First-principles data

r2SCAN meta-GGA run on Sc3Mg2Pd4 (P-3m1) finished: interband contribution to ε2 at 0.5 eV = 129, interband contribution to ε2 at 0.75 eV = 68, interband contribution to ε2 at 1 eV = 37, interband contribution to ε2 at 1.25 eV = 19, interband contribution to ε2 at 1.5 eV = 11, interband contribution to ε2 at 2 eV = 8.6